## tetragonal AlCo2Si (#123)
RPA@PBEsol results
remark: doubtful: it includes the strain energy of another functional's geometry
ΔE_mix vs. Pm-3m CoSi and Pm-3m CoAl: -55.09 meV/atom